Computed values

Task: estimate the DFT-HSE06 result for UCe2Sr3N6 in C2/m, No. 12.
Answer: theoretical band gap 0.50 eV

Q: What does r2SCAN+rVV10 give for BeHg4Se5 in I-4, No. 82?
A: The field gradient Vzz (Hg) is 7.80 ×10²¹ V/m², the field gradient's asymmetry (Hg) is 0.48, the quadrupole coupling size (Hg) is 73.0 MHz, the highest NQR line (Hg) is 37.9 MHz and the field gradient Vzz (Be) is 0.017 ×10²¹ V/m².

Task: estimate the r2SCAN+rVV10 result for In2CdCu2Se5 in Cm, No. 8.
Answer: rms displacement at 298 K (In, a) 0.116 Å, rms displacement at 298 K (In, b) 0.118 Å, rms displacement at 298 K (In, c) 0.122 Å, rms displacement at 298 K (Se, a) 0.115 Å, rms displacement at 298 K (Se, b) 0.117 Å and rms displacement at 298 K (Se, c) 0.115 Å

Q: What does DFT-HSE06 give for Ce2S3F in Ibam, No. 72?
A: The sizes of the largest moments within atomic spheres (Ce) is 0.96 μB.

Task: estimate the r2SCAN with HSE06 band edges result for substitutional niobium on the titanium site (NbTi) in Ti5BaO11 in P21/c, No. 14 (site 4e at 0.48 0.51 0.73, in the growth that favours it most) (remark: further charges may be stable).
Answer: formation energy with Fermi level in mid gap -1.43 eV

Task: estimate the r2SCAN with HSE06 band edges result for an aluminum interstitial (Al_{i}) in Al14Mg3O24 in Cm, No. 8 (in the growth that favours it most) (remark: further charges may be stable).
Answer: formation energy with Fermi level at valence band top (charge +3) -11.86 eV

Q: What does r2SCAN+rVV10 give for the 189Os Mössbauer effect in OsCaNa2Cl8 in P2/m, No. 10?
A: The quadrupole coupling (Os) is 22.55 mm/s, the field gradient Vzz (Os) is 31.7 ×10²¹ V/m² and the field gradient's asymmetry (Os) is 0.07.

Task: estimate the r2SCAN + spin-orbit coupling result for Rh2VNb in P4/mmm, No. 123.
Answer: orbital moments (spins along b, V) -0.003 μB

Task: estimate the DFT-r2SCAN result for apatite-type Sr5P3O12Cl (at 300 K).
Answer: median lifetime (heat carriers) 5.7 ps

Task: estimate the r2SCAN+rVV10 result for MoSi2N4 on GeS.
Answer: interface dipole -0.212 eV

Task: estimate the r2SCAN+rVV10 with HSE06 band edges result for a selenium-site vacancy (VSe) in As2TeSe2 in C2/m, No. 12 (site 4i at 0.14 0 0.97, in the growth that favours it most) (remark: further charges may be stable).
Answer: formation energy with Fermi level in mid gap 1.18 eV

Task: estimate the DFT-HSE06 result for Ge vacancy in B20 RuGe in P213 (remark: further charges may be stable).
Answer: transition level above valence band (-1/-2) 0.17 eV and transition level below conduction band (-1/-2) 0.44 eV